Simulation summary

Ti (titanium) in P6_3/mmc, #194, substitutional Ni solute on the Ti site at the (0001) deformation fault (I2)
functional: r²SCAN
remark: this method missed its lab check; this method probably overstates the magnetism
Δγ per 1% of sites (dilute random solution estimate): -14.2 mJ/m²

Os (osmium) in P6_3/mmc, #194, substitutional As solute on the Os site at the (0001) deformation fault (I2)
functional: r²SCAN
remark: this method missed its lab check; the reference site may not be converged
Δγ per 1% of sites (dilute random solution estimate): -48.0 mJ/m²